Task: estimate the r2SCAN+rVV10 result for In0.38Sn0.34W0.18Si0.1O1.99 glass (remark: a learned potential made the glass).
Answer: ion-clamped dielectric constant 3.98 and zero-frequency dielectric constant 14.0

Task: estimate the r2SCAN+rVV10 result for Zr0.53Ta0.35Y0.12O2.115 glass (remark: a learned potential made the glass).
Answer: ion-clamped dielectric constant 4.43 and zero-frequency dielectric constant 20.2